Simulation summary

Compound, Symmetry, System, Method, Energy relative to the unstrained cell [meV/atom], "Uniaxial stress, positive in tension [GPa]"
AlBN2, R3m, +0.75% uniaxial strain along [0001], PET-OMat-S (machine-learned potential), 0.919, 4.826